DFT results

harmonic transition-state theory on optB88-vdW//rev-vdW-DF2 gives the dissociation of adsorbed NH<sub>3</sub> into adsorbed NH<sub>2</sub> and H on Ir(111) with 1.9 preadsorbed Cp ligands per nm² (cell cross-section 1.61 nm^2) (remark: the same calculation in rev-vdW-DF2 missed its lab check on clean surfaces' barriers; the layer has a lower arrangement that the search missed) a log10(k<sub>1</sub>/s⁻¹), forward step, T = 200 °C of 2.2, a log10(k<sub>1</sub>/s⁻¹), forward step, T = 300 °C of 4.0 and a log10(k<sub>1</sub>/s⁻¹), forward step, T = 400 °C of 5.3. harmonic transition-state theory on r2SCAN+rVV10//rev-vdW-DF2 gives the reaction Ru(chd)(CO)3* → Ru(CO)3* + chd* on Ru(10-15) precovered with 5.9 CO per nm² (1.69 nm² cell, chd: 1,3-cyclohexadiene) (remark: the same calculation in rev-vdW-DF2 missed its lab check on clean surfaces' barriers; the barrier may be far too high, as the path may not begin at the reactant's lowest pose; may be too fast, as any rise to the separated fragments isn't counted; DFT didn't follow the whole path) a log10(k<sub>1</sub>/s⁻¹), forward step, T = 200 °C of 3.1, a log10(k<sub>1</sub>/s⁻¹), forward step, T = 300 °C of 5.1 and a log10(k<sub>1</sub>/s⁻¹), forward step, T = 400 °C of 6.5. harmonic transition-state theory on r2SCAN+rVV10//rev-vdW-DF2 gives the reaction COH* → OH* + C* on Rh(100) (remark: the same calculation in rev-vdW-DF2 missed its lab check on barriers) a log10(k<sub>1</sub>/s⁻¹), forward step, T = 200 °C of 0.3, a log10(k<sub>1</sub>/s⁻¹), forward step, T = 300 °C of 2.4, a log10(k<sub>1</sub>/s⁻¹), forward step, T = 400 °C of 3.9 and a base-10 logarithm of the per-site reverse rate constant in s⁻¹ at 300 °C and unit coverages of -2.1.